Zn + Ag system (two neutral atoms in free space), collision treated classically, repulsive wall only, lowest state found, as a function of relative translational energy
functional: scalar-relativistic CCSD(T)
remark: not checked against measurements
σ_MT(E = 100 eV): 4.37 Å²

Cr + Ba system (two neutral atoms in free space), collision treated classically, repulsive wall only, lowest state found, as a function of relative translational energy
functional: scalar-relativistic LDA
remark: not checked against measurements
σ_MT(E = 100 eV): 4.38 Å²
σ_MT(E = 300 eV): 2.75 Å²
σ_MT(E = 1000 eV): 1.48 Å²
σ_MT(E = 3000 eV): 0.780 Å²

Si + Os system (two neutral atoms in free space), collision treated classically, repulsive wall only, lowest state found, as a function of relative translational energy
functional: scalar-relativistic MP2
remark: not checked against measurements
σ_MT(E = 100 eV): 3.86 Å²
σ_MT(E = 300 eV): 2.43 Å²

Na + K system (two neutral atoms in free space), collision treated classically, repulsive wall only, lowest state found, as a function of relative translational energy
functional: scalar-relativistic PBE0
remark: not checked against measurements
σ_MT(E = 100 eV): 2.93 Å²
σ_MT(E = 300 eV): 1.48 Å²
σ_MT(E = 1000 eV): 0.682 Å²
σ_MT(E = 3000 eV): 0.277 Å²

Cl + Lu system (two neutral atoms in free space), collision treated classically, repulsive wall only, lowest state found, as a function of relative translational energy
functional: scalar-relativistic ωB97M-V
remark: not checked against measurements
σ_MT(E = 100 eV): 4.15 Å²
σ_MT(E = 300 eV): 2.53 Å²
σ_MT(E = 1000 eV): 1.33 Å²
σ_MT(E = 3000 eV): 0.688 Å²

an isolated pair of neutral Na and Ir atoms, lowest electronic state found, classical scattering by the repulsive part of the potential, by centre-of-mass energy
functional: scalar-relativistic LDA
remark: not checked against measurements
σ_MT(E = 100 eV): 3.53 Å²
σ_MT(E = 300 eV): 2.18 Å²
σ_MT(E = 1000 eV): 1.13 Å²
σ_MT(E = 3000 eV): 0.566 Å²

an isolated pair of neutral Cr and Hg atoms, lowest electronic state found, classical scattering by the repulsive part of the potential, by centre-of-mass energy
functional: scalar-relativistic PBE0
remark: not checked against measurements
σ_MT(E = 100 eV): 4.68 Å²
σ_MT(E = 300 eV): 2.87 Å²
σ_MT(E = 1000 eV): 1.61 Å²
σ_MT(E = 3000 eV): 0.878 Å²

an isolated pair of neutral Tc and Ir atoms, lowest electronic state found, classical scattering by the repulsive part of the potential, by centre-of-mass energy
functional: scalar-relativistic MP2
remark: not checked against measurements; less sure, as one determinant describes the pair poorly; far from CCSD(T), as second order isn't enough
σ_MT(E = 100 eV): 4.83 Å²

As + Rh system (two neutral atoms in free space), collision treated classically, repulsive wall only, lowest state found, as a function of relative translational energy
functional: scalar-relativistic LDA
remark: not checked against measurements
σ_MT(E = 100 eV): 4.31 Å²
σ_MT(E = 300 eV): 2.83 Å²
σ_MT(E = 1000 eV): 1.54 Å²
σ_MT(E = 3000 eV): 0.822 Å²

an isolated pair of neutral Cu and Cd atoms, lowest electronic state found, classical scattering by the repulsive part of the potential, by centre-of-mass energy
functional: scalar-relativistic Hartree-Fock
remark: not checked against measurements
σ_MT(E = 100 eV): 4.41 Å²
σ_MT(E = 300 eV): 2.75 Å²
σ_MT(E = 1000 eV): 1.47 Å²
σ_MT(E = 3000 eV): 0.796 Å²

an isolated pair of neutral Kr and W atoms, lowest electronic state found, classical scattering by the repulsive part of the potential, by centre-of-mass energy
functional: scalar-relativistic MP2
remark: not checked against measurements
σ_MT(E = 100 eV): 5.06 Å²
σ_MT(E = 300 eV): 3.21 Å²
σ_MT(E = 1000 eV): 1.80 Å²

S + Cu system (two neutral atoms in free space), collision treated classically, repulsive wall only, lowest state found, as a function of relative translational energy
functional: scalar-relativistic MP2
remark: not checked against measurements
σ_MT(E = 100 eV): 2.92 Å²
σ_MT(E = 300 eV): 1.77 Å²
σ_MT(E = 1000 eV): 0.940 Å²

Al + Se system (two neutral atoms in free space), collision treated classically, repulsive wall only, lowest state found, as a function of relative translational energy
functional: scalar-relativistic r2SCAN
remark: not checked against measurements; the basis may hold a barely bound electron too tightly
σ_MT(E = 1000 eV): 0.951 Å²
σ_MT(E = 3000 eV): 0.436 Å²

B + Na system (two neutral atoms in free space), collision treated classically, repulsive wall only, lowest state found, as a function of relative translational energy
functional: scalar-relativistic PBE0
remark: not checked against measurements
σ_MT(E = 100 eV): 1.43 Å²
σ_MT(E = 300 eV): 0.720 Å²
σ_MT(E = 1000 eV): 0.272 Å²
σ_MT(E = 3000 eV): 0.0877 Å²

Ar + Mo system (two neutral atoms in free space), collision treated classically, repulsive wall only, lowest state found, as a function of relative translational energy
functional: scalar-relativistic PBE0
remark: not checked against measurements
σ_MT(E = 100 eV): 4.08 Å²
σ_MT(E = 300 eV): 2.45 Å²
σ_MT(E = 1000 eV): 1.26 Å²
σ_MT(E = 3000 eV): 0.605 Å²

He + Rb system (two neutral atoms in free space), collision treated classically, repulsive wall only, lowest state found, as a function of relative translational energy
functional: scalar-relativistic LDA
remark: not checked against measurements
σ_MT(E = 100 eV): 1.67 Å²
σ_MT(E = 300 eV): 0.788 Å²
σ_MT(E = 1000 eV): 0.287 Å²
σ_MT(E = 3000 eV): 0.0997 Å²